DFT results

## K2GaSbBr6 [R3]
r²SCAN+rVV10 results
nearest-neighbour bond length d(Sb–Br): 2.81 Å
nearest-neighbour bond length d(Ga–Br): 2.92 Å
nearest-neighbour bond length d(K–Br): 3.29 Å

## K2As2P [Fmmm]
r²SCAN+rVV10 results
Vzz at the As nucleus: -19.6 ×10²¹ V/m²
ηQ(As): 0.61
As NQCC (absolute value): 147 MHz
max. NQR freq. (As): 78.1 MHz
Vzz at the P nucleus: -7.19 ×10²¹ V/m²
ηQ(P): 0.84

## Ba3AsN [P63/mmc]
r²SCAN+rVV10 shifted to the HSE06 gap results
ordinary-ray index of refraction at a wavelength of 589 nm: 3.58
refractive index along the c axis at 589 nm: 3.53

## VPd6Al [P4/mmm]
r²SCAN results
3d orbital population per V atom (occupied states): 3.6
band center ε_3d − EF of occupied V states: -1.99 eV
4d orbital population per Pd atom (occupied states): 9.3
band center ε_4d − EF of occupied Pd states: -3.02 eV
3p orbital population per Al atom (occupied states): 1.9
band center ε_3p − EF of occupied Al states: -4.05 eV